(10-11) Ir4Rh surface [R-3m], film thickness 7.0 Å | mBEEF (remark: doubtful: it includes the strain energy of another functional's geometry) | surface energy 3.03 J/m²
Ta4CuGa [I422] | r2SCAN | density of states within about 0.4 eV of the Fermi energy 0.649 states/eV per atom
(110) YAuCuIn surface [F-43m], film thickness 4.8 Å | r2SCAN+SOC | density of states within about 0.2 eV of the Fermi energy 0.463 states/eV per atom
Ni6AuZn5 [P2/m] | BEEF-vdW (remark: doubtful: it includes the strain energy of another functional's geometry) | E_form -0.17 eV atom⁻¹
Nb3S4 [P6_3/m], Ga substitutional on Nb (Ga_Nb), 1/12 substitution | PBEsol | density of states within about 0.4 eV of the Fermi energy 0.386 states/eV per atom
CsH2I [Pmmn] | mTASK | strong-absorption onset (α = 10 μm⁻¹) 8.073 eV | optical reflectance for 589 nm light 3.945 % | n(589 nm) 1.496 | extinction coefficient at 589 nm 0.000 | n(193 nm) 1.675 | extinction coefficient at 193 nm 0.000
Co2PtNi2Al5 [P4mm], neutral Al-site vacancy (V_Al) (next to 8 Co), 40-atom supercell, referenced to the pure elements | MACE-MPA-0 (machine-learned potential) | ΔEf 3.09 eV
MgY2HfO6 [P2_1/c], P substitutional on O (P_O) (site 3 of 3), 1/24 substitution | HSE06 | lattice parameter a 5.406 Å | cell parameter along the b axis 5.607 Å | c-axis length 9.853 Å | mean dopant–neighbour distance over the 4 closest atoms 2.554 Å | volumetric strain based on volume per atom 5.296 %